r2SCAN run on NiTi₂S₄ (Fd3̄m) finished: ⟨q_Bader⟩(Ni) = 0.54 e, ⟨q_Bader⟩(Ti) = 1.78 e, ⟨q_Bader⟩(S) = -1.03 e
r2SCAN+U shifted to the HSE06 gap run on Mn2Am3Sb3O14 (R-3m) finished: n_⊥c (λ = 589 nm) = 2.30, n_c(589 nm) = 2.15
HSE06 run on Ca₃AlP₃ (P2₁/c) finished: theoretical electronic band gap = 2.22 eV
r2SCAN+rVV10 run on Cs3Tl3HgBr8 (R-3m) finished: distance between the nearest mercury and bromine atoms = 2.86 Å, distance between the nearest thallium and bromine atoms = 3.31 Å, distance between the nearest cesium and bromine atoms = 3.52 Å
r2SCAN+rVV10 run on Rb₄LaCe₃Se₈ (R3̄m) finished: energy above the convex hull = 0.0 meV/atom, cohesive energy = 4.67 eV atom⁻¹, D_calc = 4.81 g/cm^3
r2SCAN run on La₃Rh₂In₃Ge (P6̄2m) finished: reflection dip wavelength λ_dip = 690 nm, reflectivity at the bottom of the spectral dip = 52 %
r2SCAN run on Pd5Pt (P-6m2) finished: m(Pt) = 0.32 Bohr magnetons
r2SCAN+U run on MnVF5·2H2O (Imma) finished: largest on-site spin moment (sphere-integrated) = 4.29 Bohr magnetons, mean spin-splitting energy over the uppermost 1 eV of the occupied bands = 0.045 eV, average spin splitting in the lowest 1 eV of unoccupied states = 0.007 eV, energy of the lowest competing magnetic order relative to the lowest altermagnetic order = 0.0 meV per magnetic atom
r2SCAN run on RhIr₃Ge₄ (Pm) finished: elastic constant C46 = 0.4 GPa
r2SCAN run on PbHfGe₂O₇ (C2) finished: hole effective mass along a direction 12° from [101] = 1.4 m_0, m*_h,b = 2.5 m_0, hole effective mass along a direction 10° from [101̄] = 9.0 m_0
r2SCAN run on CaLa4N4 (I4/m) finished: formation energy per atom = -1.33 eV atom⁻¹
r2SCAN run on NiRh₁₄Ir (Amm2) finished: magnitude of the Ni spin magnetic moment with spin-orbit coupling = 1.01 Bohr magnetons, magnitude of the Ir spin magnetic moment with spin-orbit coupling = 0.23 Bohr magnetons
r2SCAN+rVV10 run on C₁₅H₁₁BrO (P1̄) finished: Br 4p PDOS per atom integrated over occupied states = 5.0, mean energy of the filled bromine 4p states measured from the valence band edge = -2.36 eV
r2SCAN run on ScHfPd2Al4 (Amm2) finished: elastic shear modulus = 71.4 GPa, elastic modulus (E) = 181 GPa, ν = 0.27, D_calc = 6.67 g/cm^3, B = 128 GPa, universal anisotropy index (5G_V/G_R + K_V/K_R − 6) = 0.46
r2SCAN run on Dy3Rh3Ga8 (Immm) finished: elastic constant C11 = 186 GPa, elastic constant C12 = 75.4 GPa, elastic constant C13 = 67.8 GPa, elastic constant C22 = 155 GPa, elastic constant C23 = 78.7 GPa, elastic constant C33 = 175 GPa
r2SCAN run on BaNi₆P₂ (P4/mmm) finished: unscreened Drude plasma energy = 3.17 eV, minimum Drude plasma frequency over polarization directions = 2.15 eV, lowest plasmon frequency = 12.74 eV, localized surface plasmon resonance quality factor −ε_1/ε_2 at 633 nm = 0.35, solar absorptance of an opaque sample = 40 %, visible transmittance T_vis at a film thickness of 10 nm = 34 %